Calculations on NH$_{3}$* + F* → NH$_{2}$* + HF* on Al-terminated D0₂₃-ZrAl$_{3}$(110) with harmonic transition-state theory on rev-vdW-DF2 (remark: this method missed its lab check on barriers; a lower minimum lies just before the saddle) yield a log10 of the forward rate constant in s⁻¹ (200 °C, per site at unit coverages) of -4.0, a log10 of the forward rate constant in s⁻¹ (300 °C, per site at unit coverages) of -1.2 and a log10 of the forward rate constant in s⁻¹ (400 °C, per site at unit coverages) of 0.8.
Calculations on the reaction AlH3F* + RuF4* → RuHF4* + AlH2F* on Al/Ru-terminated RuAl(110) with harmonic transition-state theory on RPBE//rev-vdW-DF2 (remark: the path may rise further; only an estimate, as no saddle converged; further bonds break past the saddle) yield a log10 of the forward rate constant in s⁻¹ (200 °C, per site at unit coverages) of 11.4, a log10 of the forward rate constant in s⁻¹ (300 °C, per site at unit coverages) of 11.7, a log10 of the forward rate constant in s⁻¹ (400 °C, per site at unit coverages) of 11.9 and a log10 of the backward rate constant in s⁻¹ (300 °C, per site at unit coverages) of 6.5.
With harmonic transition-state theory on RPBE//rev-vdW-DF2, we obtain for the reaction Al(Me-amd)(CH3)2* → Al(CH3)2* + Me-amd* on Al/Cu-terminated η2-CuAl(001) (axes b < c < a) (Me-amd: N,N'-dimethylacetamidinate) (remark: no saddle was found on the path) a log10 of the forward rate constant in s⁻¹ (200 °C) of 13.0, a log10 of the forward rate constant in s⁻¹ (300 °C) of 13.1, a log10 of the forward rate constant in s⁻¹ (400 °C) of 13.1, a log10 of the backward rate constant in s⁻¹ (300 °C, per site at unit coverages) of 7.9 and a log10 of the reaction probability per collision from the gas (300 °C) of -7.8.
Calculations on the elementary step ScI$_{3}$* → ScI$_{2}$* + I* over Al/Sc-terminated Al$_{3}$Sc(111) with 16.4 Al adatoms per nm² (1.16 nm² cell) with harmonic transition-state theory on RPBE//rev-vdW-DF2 (remark: the surface itself rearranges; the barrier may be too high, as the path starts above the reactants' lowest state; the saddle has no imaginary mode on a rigid slab; the saddle is mainly another motion than the bond's breaking; may be too fast, as any rise to the separated fragments isn't counted) yield a log10 of the forward rate constant in s⁻¹ (200 °C) of 4.6, a log10 of the forward rate constant in s⁻¹ (300 °C) of 6.0 and a log10 of the forward rate constant in s⁻¹ (400 °C) of 6.9.
With harmonic transition-state theory on optB88-vdW//rev-vdW-DF2, we obtain for HCOOH* dissociation to COOH* and H* on Rh(211) with 1.7 preadsorbed methylcyclopentadienyl groups per nm² (1.78 nm² cell) (remark: the same calculation in rev-vdW-DF2 missed its lab check on clean surfaces' barriers; the layer has a lower arrangement that the search missed; no saddle, as the path falls straight to the products) a log10 of the forward rate constant in s⁻¹ (200 °C) of 11.6, a log10 of the forward rate constant in s⁻¹ (300 °C) of 11.7, a log10 of the forward rate constant in s⁻¹ (400 °C) of 11.8 and a log10 of the backward rate constant in s⁻¹ (300 °C, per site at unit coverages) of 5.4.
With harmonic transition-state theory on optB88-vdW//rev-vdW-DF2, we obtain for the reaction Ru(C2H5)Cp(CO)2* + O* → Ru(CH3CH)Cp(CO)2* + OH* on Ru(10-11) (remark: the same calculation in rev-vdW-DF2 missed its lab check on barriers; the barrier may be far too high, as the path may not begin at the reactant's lowest pose) a log10 of the forward rate constant in s⁻¹ (200 °C, per site at unit coverages) of -3.9, a log10 of the forward rate constant in s⁻¹ (300 °C, per site at unit coverages) of -0.9 and a log10 of the forward rate constant in s⁻¹ (400 °C, per site at unit coverages) of 1.2.
With harmonic transition-state theory on r²SCAN+rVV10//rev-vdW-DF2, we obtain for the reaction N2H4* → 2 NH2* on Ir(111) precovered with 1.9 hfac per nm² (1.61 nm² cell, hfac: hexafluoroacetylacetonate) (remark: the same calculation in rev-vdW-DF2 missed its lab check on clean surfaces' barriers; the barrier may be too low, as DFT didn't follow the whole path) a log10 of the forward rate constant in s⁻¹ (200 °C) of 7.2, a log10 of the forward rate constant in s⁻¹ (300 °C) of 8.3 and a log10 of the forward rate constant in s⁻¹ (400 °C) of 9.1.
With harmonic transition-state theory on r²SCAN+rVV10//rev-vdW-DF2, we obtain for the reaction CHCHCH* → C2H2* + CH* on Al-terminated NiAl(100) (remark: the same calculation in rev-vdW-DF2 missed its lab check on barriers; a much lower path may exist) a log10 of the forward rate constant in s⁻¹ (200 °C) of -10.1, a log10 of the forward rate constant in s⁻¹ (300 °C) of -6.1, a log10 of the forward rate constant in s⁻¹ (400 °C) of -3.2 and a log10 of the backward rate constant in s⁻¹ (300 °C, per site at unit coverages) of -3.2.
Calculations on the step cyclo[CH(SiI$_{2}$)CHCHCHCH]* → (C5H5)* + SiI$_{2}$* on Sc/Si-terminated ScSi(010) (axes c < a < b) with harmonic transition-state theory on optB88-vdW//rev-vdW-DF2 (remark: the same calculation in rev-vdW-DF2 missed its lab check on barriers; a reactant or product has no intact minimum; further bonds break past the saddle) yield a log10 of the forward rate constant in s⁻¹ (200 °C) of 7.5, a log10 of the forward rate constant in s⁻¹ (300 °C) of 8.5 and a log10 of the forward rate constant in s⁻¹ (400 °C) of 9.3.
Calculations on HCl* + * → Cl* + H* on Ni(111), with * a surface site with harmonic transition-state theory on optB88-vdW//rev-vdW-DF2 (remark: the same calculation in rev-vdW-DF2 missed its lab check on barriers; the path may rise further; only an estimate, as no saddle converged) yield a log10 of the forward rate constant in s⁻¹ (200 °C) of 12.5, a log10 of the forward rate constant in s⁻¹ (300 °C) of 12.6, a log10 of the forward rate constant in s⁻¹ (400 °C) of 12.7, a log10 of the backward rate constant in s⁻¹ (300 °C, per site at unit coverages) of 0.6 and a log10 of the reaction probability per collision from the gas (300 °C) of 0.0.
With harmonic transition-state theory on optB88-vdW//rev-vdW-DF2, we obtain for the reaction Mo(N(CH3)2)* → Mo* + N(CH3)2* on Mo/Si-terminated tetragonal MoSi2(110) (remark: the same calculation in rev-vdW-DF2 missed its lab check on barriers) a log10 of the forward rate constant in s⁻¹ (200 °C) of 1.8, a log10 of the forward rate constant in s⁻¹ (300 °C) of 3.6, a log10 of the forward rate constant in s⁻¹ (400 °C) of 4.9 and a log10 of the backward rate constant in s⁻¹ (300 °C, per site at unit coverages) of 8.7.
Calculations on the reaction Pt(CH3)3(Cp)* → Pt(CH3)2(Cp)* + CH3* on Si-terminated PtSi(011) (axes b < a < c) precovered with 2.5 H per nm² (1.58 nm² cell) with harmonic transition-state theory on RPBE//rev-vdW-DF2 (remark: only an estimate, as no saddle converged; may be too fast, as any rise to the separated fragments isn't counted; the reactant is unbound in this method, so this means little) yield a log10 of the forward rate constant in s⁻¹ (200 °C) of 6.8, a log10 of the forward rate constant in s⁻¹ (300 °C) of 7.9 and a log10 of the forward rate constant in s⁻¹ (400 °C) of 8.7.
Calculations on MoOCl$_{4}$* → MoOCl$_{3}$* + Cl* on Mo-precovered, Si-terminated Mo$_{3}$Si(110) (17.7 Mo/nm²) (1.35 nm² cell) with harmonic transition-state theory on r²SCAN+rVV10//rev-vdW-DF2 (remark: the same calculation in rev-vdW-DF2 missed its lab check on clean surfaces' barriers; an adsorbed state may be short-lived; it may split as it lands; may be too fast, as any rise to the separated fragments isn't counted) yield a log10 of the forward rate constant in s⁻¹ (200 °C) of 9.2, a log10 of the forward rate constant in s⁻¹ (300 °C) of 9.8 and a log10 of the forward rate constant in s⁻¹ (400 °C) of 10.3.
With harmonic transition-state theory on optB88-vdW//rev-vdW-DF2, we obtain for the reaction Mo(N(CH3)2)4* + H* → Mo(N(CH3)2)3* + HN(CH3)2* on Mo(321) precovered with 10.8 H per nm² (1.67 nm² cell) (remark: the same calculation in rev-vdW-DF2 missed its lab check on clean surfaces' barriers; only an estimate, as no saddle converged; may be too fast, as any rise to the separated fragments isn't counted) a log10 of the forward rate constant in s⁻¹ (200 °C, per site at unit coverages) of 3.5, a log10 of the forward rate constant in s⁻¹ (300 °C, per site at unit coverages) of 5.4 and a log10 of the forward rate constant in s⁻¹ (400 °C, per site at unit coverages) of 6.7.
With harmonic transition-state theory on RPBE//rev-vdW-DF2, we obtain for the elementary step BF$_{2}$* + * → BF* + F* on Pt(111) a log10 of the forward rate constant in s⁻¹ (200 °C) of -3.0, a log10 of the forward rate constant in s⁻¹ (300 °C) of -0.3, a log10 of the forward rate constant in s⁻¹ (400 °C) of 1.6 and a log10 of the backward rate constant in s⁻¹ (300 °C, per site at unit coverages) of 9.9.
With harmonic transition-state theory on RPBE//rev-vdW-DF2, we obtain for SiH$_{3}$N(CH$_{3}$)$_{2}$(ads) → SiH$_{2}$N(CH$_{3}$)$_{2}$(ads) + H(ads) on Si-terminated TaSi$_{2}$(10$\bar{1}$2), CH$_{3}$O-precovered at 7.9 nm⁻² (1.53 nm² cell) (remark: the surface itself rearranges; the layer rearranges into a lower form than its reference; an adsorbed state may be short-lived; it may split as it lands; the layer has a lower arrangement that the search missed; counts from the reactant's rearranged layer; the top may be too high, as its layer is in a higher form than the reactant's; the search may have missed a lower arrangement of the layer; may include a further rebuilding of the surface; may be too fast, as any rise to the separated fragments isn't counted; the reactant is unbound in this method, so this means little) a log10 of the forward rate constant in s⁻¹ (200 °C) of -19.8, a log10 of the forward rate constant in s⁻¹ (300 °C) of -14.8 and a log10 of the forward rate constant in s⁻¹ (400 °C) of -11.2.
With harmonic transition-state theory on rev-vdW-DF2, we obtain for the elementary step RuF₅(ads) → RuF₄(ads) + F(ads) on CsCl-structured RuSi(110) terminated by both Ru and Si, at CH₃ precoverage of 7.2 nm⁻² (in-plane cell area 0.97 nm²) (remark: this method missed its lab check on clean surfaces' barriers; the surface itself rearranges; the layer rearranges into a higher form than its reference, and a lower one may exist; the saddle has no imaginary mode on a rigid slab; the saddle is mainly another motion than the bond's breaking; may be too fast, as any rise to the separated fragments isn't counted) a log10 of the forward rate constant in s⁻¹ (200 °C) of 7.0, a log10 of the forward rate constant in s⁻¹ (300 °C) of 8.2 and a log10 of the forward rate constant in s⁻¹ (400 °C) of 9.0.
With harmonic transition-state theory on r²SCAN+rVV10//rev-vdW-DF2, we obtain for SiFCH3* → SiCH3* + F* on Si/Ti-terminated Ti5Si3(0001) (remark: the same calculation in rev-vdW-DF2 missed its lab check on barriers; run without spin, with rev-vdW-DF2's change with spin added; the program warned about an electronic state; the barrier may be too low, as DFT didn't follow the whole path) a log10 of the forward rate constant in s⁻¹ (200 °C) of 11.0, a log10 of the forward rate constant in s⁻¹ (300 °C) of 11.3, a log10 of the forward rate constant in s⁻¹ (400 °C) of 11.6 and a log10 of the backward rate constant in s⁻¹ (300 °C, per site at unit coverages) of 2.8.
Calculations on Ni(PF$_{3}$)(a) → Ni(a) + PF$_{3}$(a) on the Ni$_{2}$Al$_{3}$(10$\bar{1}$1) surface terminated by Al with harmonic transition-state theory on rev-vdW-DF2 (remark: this method missed its lab check on barriers; the barrier may be too low, as DFT didn't follow the whole path; an earlier saddle may be higher) yield a log10 of the forward rate constant in s⁻¹ (200 °C) of 3.2, a log10 of the forward rate constant in s⁻¹ (300 °C) of 4.9 and a log10 of the forward rate constant in s⁻¹ (400 °C) of 6.1.
With harmonic transition-state theory on r²SCAN+rVV10//rev-vdW-DF2, we obtain for the elementary step *TiF$_{4}$ → *TiF$_{3}$ + *F on Si-terminated C54-TiSi$_{2}$(111) in the presence of 8.8 preadsorbed CH$_{3}$ per nm² (1.36 nm² cell) (remark: the same calculation in rev-vdW-DF2 missed its lab check on clean surfaces' barriers; the surface itself rearranges; the layer rearranges into a higher form than its reference, and a lower one may exist; may include a further rebuilding of the surface; DFT didn't follow the whole path; may be too fast, as any rise to the separated fragments isn't counted) a log10 of the forward rate constant in s⁻¹ (200 °C) of -1.5, a log10 of the forward rate constant in s⁻¹ (300 °C) of 0.6, a log10 of the forward rate constant in s⁻¹ (400 °C) of 2.1 and a log10 of the reaction probability per collision from the gas (300 °C, if the layer doesn't block it) of -11.5.
With harmonic transition-state theory on r²SCAN+rVV10//rev-vdW-DF2, we obtain for the reaction AlCl* → Al* + Cl* on Al/Rh-terminated RhAl(110) precovered with 4.9 AlCl per nm² (1.01 nm² cell) (remark: the same calculation in rev-vdW-DF2 missed its lab check on clean surfaces' barriers; the barrier may be too high, as the path starts above the reactants' lowest state) a log10 of the forward rate constant in s⁻¹ (200 °C) of -7.6, a log10 of the forward rate constant in s⁻¹ (300 °C) of -4.1 and a log10 of the forward rate constant in s⁻¹ (400 °C) of -1.7.
With harmonic transition-state theory on optB88-vdW//rev-vdW-DF2, we obtain for the reaction HfH(cyclo[CCHCHCHCH])Cp(NH)Cl* → HfH(cyclo[CCHCHCHCH])(NH)Cl* + (Cp)* on Hf/N-terminated HfN(100) (remark: the same calculation in rev-vdW-DF2 missed its lab check on barriers) a log10 of the forward rate constant in s⁻¹ (200 °C) of -2.4, a log10 of the forward rate constant in s⁻¹ (300 °C) of 0.3, a log10 of the forward rate constant in s⁻¹ (400 °C) of 2.2 and a log10 of the backward rate constant in s⁻¹ (300 °C, per site at unit coverages) of -1.4.